BaIrZn₃ (I4mm) by DFT (PBEsol) => density of states within about 0.2 eV of the Fermi level 0.491 states/eV per atom, shear modulus (Hill average) 12.27 GPa, Young's modulus (Hill average) 33.82 GPa, elastic constant C11 90.48 GPa, elastic constant C12 5.64 GPa, elastic constant C13 57.64 GPa
TaRhP (P-62m) by revTPSS => density of states within about 0.2 eV of the Fermi level 0.542 states/eV per atom
Mg3Si2 (P4/mbm) by BEEF-vdW => density of states within about 0.2 eV of the Fermi level 0.275 states/eV per atom
La₂Ni₄ZnGe₃ (P-4m2), on the lattice of La2Rh4ZnGe3 by optB88-vdW => density of states within about 0.2 eV of the Fermi level 0.741 states/eV per atom
AuLi (P2₁3) by r2SCAN+SOC => density of states within about 0.2 eV of the Fermi level 0.235 states/eV per atom
AuSn₂ (Pnnm), +4.5% biaxial strain in the (010) plane, other dimensions held by LDA (VWN) => density of states within about 0.2 eV of the Fermi level 0.503 states/eV per atom
Y₃RhAl₃Sn₂ (P-62m) by HSE06 hybrid DFT => density of states within about 0.2 eV of the Fermi level 0.210 states/eV per atom, shear modulus (Hill average) 61.30 GPa, Young's modulus (Hill average) 148.8 GPa, elastic constant C11 142.6 GPa, elastic constant C12 46.39 GPa, elastic constant C13 58.98 GPa
TiMoInC (P-6m2) by DFT (PBEsol) => density of states within about 0.2 eV of the Fermi level 0.486 states/eV per atom, shear modulus (Hill average) 105.9 GPa, Young's modulus (Hill average) 262.1 GPa, elastic constant C11 315.6 GPa, elastic constant C12 88.73 GPa, elastic constant C13 100.2 GPa